h-WO3 [P6/mmm, hexagonal]
functional: PET-MAD-S 1.6 (machine-learned potential)
relative energy vs. the Pbcm polymorph: 37.45 meV per atom

NaSH [P21/m]
functional: PBE+D3(BJ)
relative energy vs. the Pbcm polymorph: -4.71 meV per atom